Simulation summary

Compound & Symmetry & Functional & Formation enthalpy [eV atom⁻¹] & measured \\
\hline
Ge₂O₅Pt & Pnma & HSE06 & -1.28 & - \\
HfTi5Te2 & P-4m2 & r²SCAN+rVV10 & -0.34 & - \\
As₆Ba₃Cd₄Mg₂ & I4/mmm & HSE06+D3 & -0.86 & - \\
BaCaO₄Zn₂ & Cm & r²SCAN & -2.27 & - \\
B₄Be₄O₂₁Si₄Sr₃ & P2₁ & r²SCAN & -3.01 & - \\
Al4AsP3 & P63mc & r²SCAN+rVV10 & -0.69 & - \\
NaO₂Ta & P6̄m2 & r²SCAN & -2.42 & - \\
ZrS₂ (zirconium disulfide) & P3̄m1 & vdW-DF-cx & -1.62 & formation enthalpy = -135.3 kcal/mol (298 K) \\
CGaMgN₃ & P3m1 & r²SCANh & -0.52 & - \\
MoN₂Nb & P6̄m2 & r²SCAN & -0.84 & - \\
CrO₂Sr & P4/mmm & r²SCAN+U & -2.53 & - \\
AlB₂ (aluminum diboride) & I4₁/amd & r²SCAN & 0.10 & AlB2 (hexagonal, P6/mmm): formation enthalpy = -67 kJ/mol \\
PbHfO3 & R-3 & HSE06 & -2.57 & - \\
GaInSe₃ & Cc & r²SCAN+rVV10 & -0.68 & - \\
HgPo & Fm-3m & r²SCAN+rVV10 & 0.01 & - \\
La₂Sc₂Se₅Te & Amm2 & r²SCAN+D4 & -2.07 & - \\